Computed values

We ran TASK on r2SCAN geometries on Te-doped 3C-SiC (F-43m) with 3.7% of the C sites substituted (1.8×10²¹ cm⁻³) (periodic array of neutral dopants, at the undoped r2SCAN lattice, no spin-orbit coupling) (remark: not checked against measurements; its carriers just fill a band of the ordered array, and might be free in a random alloy) and found that its shift on doping of the lowest level into which the valence band edge splits is -0.477 eV, its spectral weight of the lowest level into which the valence band edge splits is 26 %, its shift on doping of the second-lowest level into which the valence band edge splits is 0.202 eV and its spectral weight of the second-lowest level into which the valence band edge splits is 70 %.